Simulation summary

| Compound | Space group | Case | Theory | Remark | Result | measured |
|---|---|---|---|---|---|---|
| InAlNSb | No. 156 | (11-20) surface plane, 9.7 Å thick film | r2SCAN+D3(BJ) | - | density of states within about 0.2 eV of the Fermi level 0.086 states/eV per atom | - |
| CdCo2Sb2P6O24 | No. 148 | - | PET-OMat-S (machine-learned potential) | - | shear modulus (Hill average) 43.57 GPa; Young's modulus (Hill average) 108.5 GPa; elastic constant C11 121.4 GPa; elastic constant C12 17.60 GPa; elastic constant C13 57.53 GPa; elastic constant C33 157.2 GPa | - |
| caesium hexafluorogermanate | No. 225 | (1 1 0) surface plane, 9.7 Å thick film | DFT-PBEsol | - | ionization potential 8.09 eV | - |
| KMnP | P4/nmm | (100) surface, 3.8 Å film | DFT-PBE | not the ground state | net magnetic moment 1.08 μB per atom | - |
| Zr2NiZnGe2 | No. 71 | - | SevenNet-l3i5 (machine-learned potential) | without LO-TO splitting | highest zone-center phonon frequency 269 cm⁻¹ | - |
| δ′-niobium mononitride | No. 194 | (11-20) surface plane, 8.9 Å thick film | DFT-r2SCAN | - | work function 3.84 eV | NbN (phase not stated): work function 3.92 eV |
| PtNiGe2 | P21/m | - | DFT-PBEsol | - | lattice constant a 5.446 Å; lattice constant b 3.597 Å; lattice constant c 6.003 Å; density 11.27 g/cm³; mean distance to the nearest neighbour 2.390 Å; β of the conventional cell 90.11 ° | - |
| NaCl-type lutetium mononitride | - | (0 0 1) surface plane, 9.5 Å thick film | SevenNet-l3i5 (machine-learned potential) | - | surface energy 1.12 J/m² | - |
| Ti2Pt2GeSi | No. 160 | (11-20) surface plane, 8.3 Å thick film | DFT-r2SCAN | doubtful: it includes the strain energy of another functional's geometry | surface energy 2.20 J/m² | - |
| NbSiC2 | No. 186 | - | DFT (LDA) | - | density of states within about 0.4 eV of the Fermi level 0.388 states/eV per atom | - |
| ScSb3Te6 | - | sheet | HSEsol | - | calculated band gap 1.15 eV | - |
| NbW2SiGe5 | No. 8 | (0 1 0) surface plane, 7.0 Å thick film | DFT-PBEsol | - | density of states within about 0.2 eV of the Fermi level 0.731 states/eV per atom | - |